{"formula": "HfZrO4", "sg": "Pc", "case": "F on O's site next to N on O's site, an ordered alloy, in its lowest form at each charge", "xc": "hybrid DFT (HSE06)", "remark": "not checked against measurements", "minimum principal component of the elastic dipole tensor for q = 0 (positive = expansive) [eV]": -1.8, "second-largest principal component of the elastic dipole tensor for charge state 0 (positive if the defect expands the lattice) [eV]": 4.8, "largest eigenvalue of the defect force-dipole tensor at charge 0 (positive when the defect expands the lattice) [eV]": 6.2}
{"formula": "wurtzite AlN with Zn on 25% of the cation sites and Si on 25% of the cation sites", "case": "stress-free, one quasi-random Al24Zn12Si12N48 cell, single domain", "xc": "DFT (LDA)", "remark": "not checked against measurements", "e33 [C/m²]": 1.20, "e31 [C/m²]": -0.53, "e15 [C/m²]": -0.35, "e31,eff of a substrate-clamped thin film [C/m²]": -0.87}
{"formula": "Nb2Te3", "sg": "C2/m, monoclinic", "case": "structure optimized with r2SCAN, axes chosen so that a > c > b", "xc": "DFT (PBEsol)", "remark": "without dispersion, so weakly bound layers or chains may lie too far apart", "ρ×λ figure of merit (constant mean free path, from the isotropic average of the conductivity tensor) [×10⁻¹⁶ Ω m²]": 47.5}
{"formula": "CH3C* → CH3* + C* on Ru(10-11)", "xc": "rev-vdW-DF2", "length of the breaking C-C bond at the TS [Å]": 2.06, "magnitude of the TS imaginary frequency with the slab atoms held fixed [cm-1]": 377, "net adsorbate charge at the transition state from Bader analysis [e]": -0.68, "ΔZPE‡ (forward) [eV]": -0.08}
{"formula": "the gas-phase dissociative ionization e⁻ + ReO2Cl → ReOCl + O⁺ + 2 e⁻", "xc": "B2GP-PLYP-D3(BJ)//ωB97X-D3(BJ)", "remark": "not checked against measurements", "Eth (thermochemical, 0 K) [eV]": 20.67}
{"formula": "gas-phase reaction TiCp2Me2 + HF → TiCp2MeF + CH4", "xc": "PBE0-D3(BJ)", "remark": "not checked against measurements; the barrier from the reactants' complex may be much higher", "one-step enthalpic barrier at 298 K, measured from the isolated reactants [kJ mol⁻¹]": 26.6, "ΔS_act at 298 K, 1 bar (one step, reactants at infinite separation) [J/(mol K)]": -146}
{"formula": "Mn-for-Hf substitution in a freestanding 1T-phase HfS2 monolayer", "xc": "r2SCAN+rVV10", "favored charge state with the Fermi energy at the gap centre [e]": 0.00}
{"formula": "gaseous Rh(CO)3⁺", "case": "singlet, cation of: tricarbonylrhodium", "xc": "ωB97X-D3(BJ)", "shortest Rh–C bond length (central atom to ligand) [Å]": 1.852, "max. central atom-ligand distance d(Rh-C) [Å]": 1.988, "minimum C-Rh-C angle [°]": 89, "widest C–Rh–C angle [°]": 178}
{"formula": "clean W(110) surface", "case": "surface W atom (bonded to 10 W, and to F of the adsorbate; level with the adsorbate-free surface's top heavy atom; one of 8 alike) beside reacted MoF6 (split into F4Mo (on W) and 2 × F (on W)), coverage = 0.88/nm2", "xc": "r2SCAN+rVV10", "remark": "other products may be lower", "W-W bond length (min) [Å]": 2.69, "longest W-W bond distance [Å]": 3.26, "bond length between surface W and adsorbate F [Å]": 2.08}
{"formula": "the gas-phase reaction Rh(hfac)(CO)2 → Rh(CO)2 + hfac", "case": "hfac: hexafluoroacetylacetonate", "xc": "RPBE//PBE0-D3(BJ)", "remark": "not checked against measurements", "ΔrH(298 K) [kJ mol⁻¹]": 364.4}
{"formula": "amorphous Ga2O3", "case": "O atom (bonded to 3 Ga; 3.68 Å from the defect) at interstitial H (charge -1; as a hydroxyl; nearest metals Ga at 2.4 Å, Ga at 2.4 Å, Ga at 2.8 Å, Ga at 3.2 Å and Ga at 3.4 Å)", "xc": "DFT (r2SCAN)", "remark": "such values missed their lab check; a learned potential made the glass; metals trap two of the electrons, and in HSE06 such forms are almost never as stable as charge +1; includes a lasting rearrangement of the glass", "NQCC C_Q for ¹⁷O [MHz]": -3.33, "EFG asymmetry parameter η": 0.85}
{"formula": "aqueous-phase [Ni(N2H4)(H2O)5]2+", "case": "octahedral, triplet, ligand bound by 1 amine N; ligand, in any protonation state: hydrazine", "xc": "ωB97M-V/SMD//B3LYP-D4 with no outer waters", "net atomic charge of nickel from intrinsic atomic orbitals [e]": 1.38, "sum of IAO partial charges over the atoms of the N2H4 ligand [e]": 0.21, "average intrinsic atomic orbital (IAO) charge per coordinated water molecule [e]": 0.08, "intrinsic atomic orbital (IAO) charge of the most positive hydrogen [e]": 0.435, "Nα − Nβ on Ni": 1.76}
{"formula": "H-elimination step cyclo[CH(CH2CH3)CH2CH2CH2CH2CH2]* → cyclo[C(CH2CH3)CH2CH2CH2CH2CH2]* + H* on an Mo(110) slab", "xc": "harmonic transition-state theory on optB88-vdW//rev-vdW-DF2", "remark": "the same calculation in rev-vdW-DF2 missed its lab check on barriers", "log10 of the forward rate constant in s⁻¹ at 200 °C": 2.1, "log10 of the forward rate constant in s⁻¹ at 300 °C": 3.9, "log10 of the forward rate constant in s⁻¹ at 400 °C": 5.1, "log10 kb (s⁻¹ per site, unit coverages) at 300 °C": 4.4, "log10 of the reaction probability per gas-surface collision at 300 °C": -4.3}
{"formula": "vitreous HfSiO4", "case": "reaction Hf-O + H2 → Hf-H + H-O of one molecule with one Hf-O bond, attack at the Hf of one HfO6 unit, 2.06 Å bond taken as typical, leaving O shared by 3 Hf at 111° and 115° to this bond", "xc": "r2SCAN+rVV10", "remark": "barely checked against measurements; a learned potential made the glass; other bonds change too; probably about 0.2 eV too low, to judge by coupled cluster on molecules; the search is unsure in glasses with a metal; the attacked bond doesn't fully break", "transition-state energy relative to the gas-phase molecule and pristine glass [eV]": 1.62, "energy barrier relative to the most stable pre-reaction complex at the bond [eV]": 1.65}
{"formula": "the gas-phase dissociative electron attachment e⁻ + TeH(vinyl) → TeH⁻ + C2H3", "xc": "r2SCAN-D4//ωB97X-D3(BJ)", "remark": "not checked against measurements", "Eth (thermochemical, 0 K) [eV]": 0.42}
{"formula": "Al(acac)Cl adsorbed on Al-terminated θ-CuAl2(001)", "case": "acac: acetylacetonate", "xc": "rev-vdW-DF2", "remark": "this method missed its lab check; the surface itself rearranges", "ΔEf (vs. Al(s), CH4(g), H2O(g), HCl(g), H2(g)) [eV]": 0.63}